Calculated properties

Q: What does RPBE on rescaled r²SCAN geometries give for cleavage through a sheet of Zr on Ru sites in the (0001) plane of ruthenium in #194 (3.95 Zr per nm² or 1 per 4 primitive cells of the plane, neutral cell, cut between atomic planes 2.13 Å apart) (remark: not checked against measurements)?
A: The rigid ΔW_sep per Zr atom (doped minus pure crystal) is -0.59 eV, the rigid-block cohesive strength estimated at the separation of maximum traction in r2SCAN is 31.2 GPa and the relative change in cohesive strength vs. the pure crystal (estimated at the r2SCAN peak-stress separation) is -10.5 %.